Ti2BC (space group P21/m), (100) surface, 4.4 Å film by CHGNet 0.3.0 (machine-learned potential) → surface energy γ 1.55 J m-2
Zn2SnO4 (space group Pbam, #55), (010) face, 14.6 Å film by DFT (r2SCAN) → surface energy γ 0.63 J m-2
w-BN (space group P6_3mc, #186), (11-20) face, 7.7 Å film by revPBE (remark: doubtful: it includes the strain energy of another functional's geometry) → surface energy γ 1.97 J m-2
GaAl2P3 (space group P3m1), (11-20) surface, 7.8 Å film by DFT (PBE) → surface energy γ 0.83 J m-2
ilmenite-type LiNbO3, (10-11) face, 17.3 Å film by rev-vdW-DF2 (remark: doubtful: it includes the strain energy of another functional's geometry) → surface energy γ 0.94 J m-2
MnPd4Zn (space group P21/m), (010) surface, 8.3 Å film by MACE-MPA-0 (machine-learned potential) (remark: not the ground state) → surface energy γ 1.44 J m-2
MgO (space group F-43m), (110) surface, 11.2 Å film by r²SCAN+rVV10 (remark: doubtful: it includes the strain energy of another functional's geometry) → surface energy γ 1.71 J m-2; vs measured: MgO (Fm-3m): mean surface energy = 1 J/m² (298 K)
orthorhombic PtSi (space group Pnma), (001) surface, 11.9 Å film by RPBE (remark: doubtful: it includes the strain energy of another functional's geometry) → surface energy γ 1.25 J m-2
Pt (space group Fm-3m), (001) surface, 9.9 Å film by rVV10 (remark: doubtful: it includes the strain energy of another functional's geometry) → surface energy γ 2.05 J m-2; vs measured: Pt (Fm-3m): mean surface energy = 2.28 J/m² (polycrystal)
baddeleyite (ZrO2), (010) face, 5.2 Å film by rigid-ion Morse (force field) → surface energy γ 3.77 J m-2; vs measured: ZrO2 (monoclinic, P21/c): mean surface energy = 3.4 J/m² (surface enthalpy, anhydrous surface, averaged over facets, calorimetry on nanoparticles)
PdNiSi2 (space group Pmn2_1, #31), (010) face, 5.4 Å film by SevenNet-0 (machine-learned potential) → surface energy γ 1.09 J m-2
β-FeP4, (001) face, 13.7 Å film by DFT (PBEsol) (remark: doubtful) → surface energy γ 1.01 J m-2
HfZrN2 (space group R-3m, #166), (10-10) face, 3.7 Å film by DFT (PBE) (remark: doubtful: it includes the strain energy of another functional's geometry) → surface energy γ 2.65 J m-2
In2TeSe (space group P4/mmm), (110) surface, 9.2 Å film by AM05 (remark: doubtful: it includes the strain energy of another functional's geometry) → surface energy γ 0.22 J m-2
BaCu2S2 (space group I4/mmm), (100) surface, 5.8 Å film by DFT (PBEsol) → surface energy γ 0.87 J m-2
PtNiCu2 (space group Cm), (010) surface, 5.3 Å film by BLYP (remark: doubtful: it includes the strain energy of another functional's geometry) → surface energy γ 1.52 J m-2
MnFeNi2 (space group Pmmm, #47), (110) face, 4.2 Å film by DFT (PBE) → surface energy γ 1.81 J m-2
YScAlN3 (space group P3m1), (11-20) surface, 8.0 Å film by PET-OMAD-S (machine-learned potential) → surface energy γ 2.23 J m-2
Al2O3 (space group R3m), (11-20) surface, 4.5 Å film by DFT (LDA) (remark: doubtful: it includes the strain energy of another functional's geometry) → surface energy γ 2.19 J m-2; vs measured: Al2O3 (phase not stated): mean surface energy = 0.905 J/m² (polycrystal)
AgCuNiSn (space group Pmn2_1, #31), (100) face, 6.7 Å film by DFT (LDA) (remark: doubtful: it includes the strain energy of another functional's geometry) → surface energy γ 1.35 J m-2
HfTiN2 (space group P4/mmm), (110) surface, 6.5 Å film by DFT (PBEsol) (remark: doubtful: it includes the strain energy of another functional's geometry) → surface energy γ 1.55 J m-2
L12 PtAu3 (space group Pm-3m, #221), (111) face, 4.7 Å film by WC (remark: doubtful: it includes the strain energy of another functional's geometry) → surface energy γ 1.21 J m-2
Mg2CdZnO4 (space group Cm, #8), (010) face, 6.7 Å film by DFT (PBE) → surface energy γ 0.96 J m-2
ZnP2O6 (space group C2/c, #15), (001) face, 9.5 Å film by PW91 (remark: doubtful: it includes the strain energy of another functional's geometry) → surface energy γ 1.07 J m-2